Calculated properties

DFT-HSE06 gives Rb₂K₂BeAs₂ (No. 166) a calculated minimum direct band gap of 1.60 eV.